First-principles data

When magnesium aluminate spinel is calculated with r2SCAN+U, the lattice thermal conductivity along a at 300 K by the Boltzmann equation in r2SCAN+U is 35.91 W/(m K), the lattice thermal conductivity along b at 300 K by the Boltzmann equation in r2SCAN+U is 35.91 W/(m K), the lattice thermal conductivity along c at 300 K by the Boltzmann equation in r2SCAN+U is 35.91 W/(m K), the lattice thermal conductivity in its best direction at 300 K by the Boltzmann equation in r2SCAN+U is 35.91 W/(m K), the free path beyond which half of the heat is carried at 300 K by the Boltzmann equation in r2SCAN+U is 88.1 nm and the mean lattice thermal conductivity with one isotope of each element at 300 K by the Boltzmann equation in r2SCAN+U is 36.35 W/(m K). Experimentally, it has a thermal conductivity of 15.1 W/(m K) (spinel, ceramic) and a thermal conductivity of 14.6 W/(m K) (spinel, 298 K). When Mg2VO3 (P-3m1) is calculated with r2SCAN+U (remark: without scattering by spins), the lattice thermal conductivity along a at 300 K by the Boltzmann equation in r2SCAN+U is 34.09 W/(m K), the lattice thermal conductivity along b at 300 K by the Boltzmann equation in r2SCAN+U is 34.09 W/(m K), the lattice thermal conductivity along c at 300 K by the Boltzmann equation in r2SCAN+U is 24.99 W/(m K), the lattice thermal conductivity in its best direction at 300 K by the Boltzmann equation in r2SCAN+U is 34.09 W/(m K) and the mean lattice thermal conductivity with one isotope of each element at 300 K by the Boltzmann equation in r2SCAN+U is 33.40 W/(m K). When RbCrV2O7 (P2/c) is calculated with r2SCAN+U (remark: without scattering by spins), the lattice thermal conductivity along a at 300 K by the Boltzmann equation in r2SCAN+U is 1.51 W/(m K), the lattice thermal conductivity along b at 300 K by the Boltzmann equation in r2SCAN+U is 4.68 W/(m K), the lattice thermal conductivity along c at 300 K by the Boltzmann equation in r2SCAN+U is 5.61 W/(m K), the lattice thermal conductivity in its best direction at 300 K by the Boltzmann equation in r2SCAN+U is 5.62 W/(m K) and the mean lattice thermal conductivity with one isotope of each element at 300 K by the Boltzmann equation in r2SCAN+U is 3.92 W/(m K). We ran r2SCAN+U on ferric titanate (Cmcm) (remark: without scattering by spins) and found that its lattice thermal conductivity along a at 300 K by the Boltzmann equation in r2SCAN+U is 8.98 W/(m K), its lattice thermal conductivity along b at 300 K by the Boltzmann equation in r2SCAN+U is 8.13 W/(m K), its lattice thermal conductivity along c at 300 K by the Boltzmann equation in r2SCAN+U is 11.27 W/(m K), its lattice thermal conductivity in its best direction at 300 K by the Boltzmann equation in r2SCAN+U is 11.27 W/(m K) and its mean lattice thermal conductivity with one isotope of each element at 300 K by the Boltzmann equation in r2SCAN+U is 9.48 W/(m K). When Co(VO)2(PO4)2 (P21/c) is calculated with r2SCAN+U (remark: without scattering by spins), the lattice thermal conductivity along a at 300 K by the Boltzmann equation in r2SCAN+U is 6.86 W/(m K), the lattice thermal conductivity along b at 300 K by the Boltzmann equation in r2SCAN+U is 5.05 W/(m K), the lattice thermal conductivity along c at 300 K by the Boltzmann equation in r2SCAN+U is 4.19 W/(m K), the lattice thermal conductivity in its best direction at 300 K by the Boltzmann equation in r2SCAN+U is 6.87 W/(m K) and the mean lattice thermal conductivity with one isotope of each element at 300 K by the Boltzmann equation in r2SCAN+U is 5.37 W/(m K). We ran r2SCAN+U+rVV10 on VB2O4 (C2/c) (remark: without scattering by spins) and found that its lattice thermal conductivity along a at 300 K by the Boltzmann equation in r2SCAN+U is 40.95 W/(m K), its lattice thermal conductivity along b at 300 K by the Boltzmann equation in r2SCAN+U is 43.58 W/(m K), its lattice thermal conductivity along c at 300 K by the Boltzmann equation in r2SCAN+U is 54.87 W/(m K), its mean lattice thermal conductivity with one isotope of each element at 300 K by the Boltzmann equation in r2SCAN+U is 46.21 W/(m K) and its lattice thermal conductivity in its best direction at 300 K by the Boltzmann equation in r2SCAN+U is 54.94 W/(m K). We ran r2SCAN+U on ScMoO4 (Pbcn) (remark: without scattering by spins) and found that its lattice thermal conductivity along a at 300 K by the Boltzmann equation in r2SCAN+U is 6.19 W/(m K), its lattice thermal conductivity along b at 300 K by the Boltzmann equation in r2SCAN+U is 7.03 W/(m K), its lattice thermal conductivity along c at 300 K by the Boltzmann equation in r2SCAN+U is 6.30 W/(m K), its lattice thermal conductivity in its best direction at 300 K by the Boltzmann equation in r2SCAN+U is 7.03 W/(m K) and its mean lattice thermal conductivity with one isotope of each element at 300 K by the Boltzmann equation in r2SCAN+U is 6.58 W/(m K). We ran r2SCAN+U+rVV10 on Li2Co3O6 (Cc) (remark: without scattering by spins) and found that its lattice thermal conductivity along a at 300 K by the Boltzmann equation in r2SCAN+U is 18.11 W/(m K), its lattice thermal conductivity along b at 300 K by the Boltzmann equation in r2SCAN+U is 18.38 W/(m K), its lattice thermal conductivity along c at 300 K by the Boltzmann equation in r2SCAN+U is 4.43 W/(m K), its mean lattice thermal conductivity with one isotope of each element at 300 K by the Boltzmann equation in r2SCAN+U is 13.34 W/(m K) and its lattice thermal conductivity in its best direction at 300 K by the Boltzmann equation in r2SCAN+U is 18.38 W/(m K).